clean Si(001)-2×1, band of the scissor of SiH2 bonded to Ge and Si (one mode per cell) at the reacting site after the step Si2H6(g) → Si2H5* + H* (at neighbouring atoms of two dimers in one row (bare Si and bare Ge)), 2.4 nm² cell by PBEsol (remark: not checked against measurements; the product may have lower forms) → IR intensity per cell with the field normal to the surface 4.1 km/mol
β-Si₃N₄(0001) with 6.0 NH₂/nm² and 6.0 NH/nm², band of the rock of NH2 bonded to Si (one mode per cell) at the reacting site after the step N-H* + SiMe3Cl → N-SiMe2Cl* + CH4, 1.5 nm² cell by r2SCAN+rVV10 (remark: not checked against measurements; the product may have lower forms; less sure, as it couples to atoms that were held) → IR intensity per cell with the field normal to the surface 3.7 km/mol